Simulation summary

Experimentally, S4N2 (phase not stated) has a density of 2.21 g/cm³. At the r2SCAN level, tetrasulphur dinitride (space group P4$_{2}$nm) shows a density ρ of 2.05 g/cm³, an energy above the convex hull of competing phases of 457 meV atom⁻¹ and a crystal binding energy relative to isolated atoms of 3.11 eV/atom.
According to TASK, Ca10(PO4)6S (space group P-3) has a calculated direct–fundamental bandgap difference (TASK) of 0.00 eV.
According to HSE06, Sc$_{2}$GeTe$_{4}$ (space group C2/m) has a ΔH$_{f}$ of -1.01 eV/atom.
According to r2SCAN, Tl$_{3}$GeTe$_{3}$ (space group P-1) has a G of 6 GPa and a modulus of elasticity of 16 GPa.
At the anisotropic Eliashberg theory in r2SCAN level, zirconium monoarsenide (space group Fm-3m) shows a r2SCAN superconducting critical temperature from the anisotropic Eliashberg equations of 7.9 K.
According to HSE06, HfGe$_{2}$O$_{6}$ (space group C2/c) (remark: without LO-TO splitting) has a maximum zone-center phonon frequency (no LO-TO splitting) of 991 cm^-1.
At the r2SCAN's bands with HSE06's correction to the gap (with spin-orbit coupling) level, Cd$_{8}$Se$_{7}$S (space group F-43m) (temperature: 300, carriers: electrons, doping: 19) shows a calculated electronic band gap E$_{g}$ with SOC included of 1.41 eV.
According to HSE06, TaGaBa$_{4}$O$_{8}$ (space group Cmmm) has a calculated minimum direct band gap of 4.87 eV, a density ρ of 7.05 g/cm³ and an energy above the convex hull of competing phases of 1 meV atom⁻¹.
At the r2SCAN+U level, V$_{4}$MnNiO$_{12}$ (space group C2) shows a K$_{0}$ of 62 GPa.
According to r2SCAN, beta-pyrochlore W$_{2}$CsO$_{6}$ has a density ρ of 7.19 g/cm³, an energy above the convex hull of competing phases of 28 meV atom⁻¹, a crystal binding energy relative to isolated atoms of 6.09 eV/atom and a density of states at the Fermi level of 0.49 per eV per atom.
At the r2SCAN+rVV10 level, InCd$_{2}$CuSe$_{4}$ (space group Cm) shows a magnetic moment of 0.00 Bohr magnetons per atom.
According to r2SCAN, the (11-2) surface of CaAgZn (space group C2/m) has a WF of 3.27 eV.
At the r2SCAN with the gap of HSE06, with independent particles level, Ba$_{3}$Te$_{2}$O$_{9}$ (space group P6$_{3}$/mmc) shows an optical constant k of the film at 532 nm of 0.00 and a film refractive index at 532 nm of 1.92.
According to Boltzmann equation in r2SCAN, InZnON (space group Pmc2$_{1}$) has a fractional contribution of intermode tunnelling to κ$_{ph}$ at T = 300 K from the phonon Boltzmann equation in r2SCAN of 0.42 %, a highest-to-lowest directional ratio of lattice thermal conductivity κ$_{l}$ at 300 K obtained by solving the BTE with r2SCAN force constants of 1.48, a minimum principal component of κ$_{ph}$(300 K) from the BTE at the r²SCAN level of 23.37 W/mK, a r2SCAN Boltzmann-equation mean phonon linewidth relative to frequency at 300 K of 0.97 % and a BTE-calculated mean phonon thermal conductivity κ$_{ph}$ at 300 K using the r²SCAN functional of 27.62 W/mK.
According to HSE06, ZrSn7O16 (space group Immm) has a ΔH$_{f}$ of -1.91 eV/atom.
At the G0W0@r2SCAN level, Bi$_{2}$Rh$_{3}$S$_{2}$ (space group C2/m) shows a hot-electron lifetime at 2 eV (G0W0) of 6.7 fs, a λ$_{IMFP}$ of electrons at an energy of 2 eV (G0W0) of 2.5 nm, a λ$_{IMFP}$ of electrons at an energy of 5 eV (G0W0) of 1.9 nm, an inelastic lifetime τ of 2 eV holes in the G0W0 approximation of 4.2 fs and a hot-hole inelastic mean free path λ$_{h}$ at 2 eV from one-shot GW of 0.64 nm.